Q: What does DFT (PBE) give for Br2 K1 P1 Sn1 in P-6m2, no. 187?
A: The volume is 34 Å³ per atom.

Task: estimate the MACE-MPA-0 (machine-learned potential) result for Ba2 O6 Ru1 Sn1 in P4/mmm, no. 123 (biaxially strained by -0.5% in the (001) plane).
Answer: volume 14 Å³ per atom